DFT results

According to RPBE//r2SCAN+rVV10, the reaction O-Hf(OEt)3* → O-Hf(OH)(OEt)2* + CH2=CH2 (alkene elimination; following O-H* + Hf(OEt)4 → O-Hf(OEt)3* + EtOH; the grafted Hf is bonded to one O and one OH of the surface) on α-cristobalite SiO2(101) with 4.9 single silanols per nm² (1.63 nm² cell) (remark: not checked against measurements) has an activation barrier relative to an intermediate of 2.04 eV and a backward barrier from the adsorbed products of 1.12 eV.
At the HSE06-D3(BJ)//r2SCAN+rVV10 level, the etch step (*Si)(*SiH)2SiH + H2(g) → (*SiH)2SiH2 + *SiH (H2 breaking the Si-Si back bond) on Si(110), with one H on each top Si atom (1.25 nm² cell) (remark: r2SCAN+rVV10 missed its lab check on barriers) shows an activation barrier relative to the adsorbed reactants of 2.70 eV, a ΔE‡ measured from the separated reactants of 2.65 eV and a reverse barrier of 2.20 eV.